First-principles data

r²SCAN+rVV10 predicts that MoF6 on clean GaAs(110) (adsorbed without dissociation, 0.74/nm²) has a net Bader charge of the adsorbate of -0.70 e and a ΔE_vac on adsorption of 0.47 eV.
rev-vdW-DF2 gives H adsorbed on the Si-terminated (112) surface of tetragonal WSi2 with 5.6 preadsorbed I atoms per nm² (A = 1.24 nm²) (remark: the surface itself rearranges; the layer has a lower arrangement that the search missed; may include a further rebuilding of the surface) a net Bader charge of the adsorbate of -0.28 e, a change in work function due to adsorption of -0.04 eV and a top harmonic vibrational frequency of the adsorbed species of 1841 cm-1.
rev-vdW-DF2 predicts that N adatom on Ir(111) already carrying 2.9 CH2CHCH2 species/nm² (A = 1.03 nm²) has a net Bader charge of the adsorbate of -0.81 e, a change in work function due to adsorption of 0.07 eV and a top harmonic vibrational frequency of the adsorbed species of 548 cm-1.
rev-vdW-DF2 predicts that the CoCl2 adsorbate on the CoSi(100) slab with mixed Co–Si termination and a pre-existing I adlayer of 5.1 atoms/nm² (A = 1.17 nm²) (remark: the layer rearranges into a higher form than its reference, and a lower one may exist; the search may have missed a lower arrangement of the layer) has a net Bader charge of the adsorbate of -0.70 e, a change in work function due to adsorption of 0.12 eV and a top harmonic vibrational frequency of the adsorbed species of 303 cm-1.
r²SCAN+rVV10 predicts that RuCp2 adsorbed on bare Au(111) (coverage 0.86 per nm², intact) (remark: the real surface's reconstruction is left out) has a net Bader charge of the adsorbate of 0.09 e and an adsorbate-induced work function change of -0.77 eV.
rev-vdW-DF2 gives CH3CH(CH2)CH3 on Al-terminated NiAl(100) a net Bader charge of the adsorbate of -0.81 e, a work function change upon adsorption at one adsorbate per 1.0 nm² of -0.27 eV and a top harmonic vibrational frequency of the adsorbed species of 2997 cm-1.
rev-vdW-DF2 predicts that (CH3)3CNH2 adsorbed on the Ru(0001) surface precovered with 5.9 × 10^14 CH3/cm² (A = 1.02 nm²) has a net Bader charge of the adsorbate of 0.09 e, a change in work function due to adsorption of -0.37 eV and a top harmonic vibrational frequency of the adsorbed species of 3430 cm-1.
rev-vdW-DF2 gives SiHCl3 adsorbed on the Si-terminated (111) face of CoSi2 after preadsorption of 6.3 CH2CHCH2 species per nm² (A = 1.12 nm²) (remark: the surface itself rearranges; the search may have missed a lower arrangement of the layer) a net Bader charge of the adsorbate of 0.00 e, a change in work function due to adsorption of 0.22 eV and a top harmonic vibrational frequency of the adsorbed species of 2261 cm-1.
rev-vdW-DF2 predicts that O-precovered Mo(110) (8.0 O per nm²) with adsorbed CH3O (A = 1.12 nm²) has a net Bader charge of the adsorbate of -0.53 e, a change in work function due to adsorption of -0.50 eV and a top harmonic vibrational frequency of the adsorbed species of 3043 cm-1.
r²SCAN+rVV10 gives PH3 on alpha-Al2O3(0001) bearing 5.1 singly coordinated OH and 5.1 bridging OH per nm² (adsorbed without dissociation, 0.73/nm²) a net Bader charge of the adsorbate of 0.06 e and a ΔE_vac on adsorption of -0.23 eV.
rev-vdW-DF2 gives CH3C(CH)OH adsorbed on the Al/Ru-terminated RuAl(110) surface a net Bader charge of the adsorbate of -0.91 e, a work function change upon adsorption at one adsorbate per 1.01 nm² of -0.61 eV and a top harmonic vibrational frequency of the adsorbed species of 3452 cm-1.
rev-vdW-DF2 predicts that SiF4 adsorbed on silicon-terminated PtSi(011) (lattice axes b < a < c) with a precoverage of 10.1 Si per nm² (A = 1.58 nm²) has a net Bader charge of the adsorbate of -0.06 e, a change in work function due to adsorption of 0.02 eV and a top harmonic vibrational frequency of the adsorbed species of 982 cm-1.
rev-vdW-DF2 gives H2O adsorbed on Si-terminated TaSi2(10-12) precovered with 11.8 O per nm² (1.53 nm² cell) (remark: the surface itself rearranges; the layer rearranges into a lower form than its reference) a net Bader charge of the adsorbate of -0.06 e, a change in work function due to adsorption of -0.45 eV and a top harmonic vibrational frequency of the adsorbed species of 3565 cm-1.
rev-vdW-DF2 predicts that Ni(CO) adsorbed on Si-terminated NiSi2(111) precovered with 10.4 Si per nm² (1.15 nm² cell) has a net Bader charge of the adsorbate of -0.20 e, a change in work function due to adsorption of 0.08 eV and a top harmonic vibrational frequency of the adsorbed species of 1985 cm-1.
rev-vdW-DF2 gives the NiCl adsorbate on the NiSi(111) slab with mixed Ni–Si termination and a pre-existing Cl adlayer of 6.9 atoms/nm² (A = 1.16 nm²) (remark: the layer rearranges into a higher form than its reference, and a lower one may exist) a net Bader charge of the adsorbate of -0.62 e, a change in work function due to adsorption of 0.26 eV and a top harmonic vibrational frequency of the adsorbed species of 406 cm-1.
rev-vdW-DF2 predicts that Rh(hfac)(CO)2 adsorbed on Rh(111) precovered with 5.7 CO per nm² (1.57 nm² cell, hfac: hexafluoroacetylacetonate) has a net Bader charge of the adsorbate of -0.67 e, a change in work function due to adsorption of -0.25 eV and a top harmonic vibrational frequency of the adsorbed species of 3068 cm-1.